formula & space group & case & method & mean density of states in a window of roughly ±0.2 eV centred on EF [states/eV per atom] \\
\hline
TaCr2 & Fd-3m & +2% uniaxial strain along [111] & rev-vdW-DF2 & 1.032 \\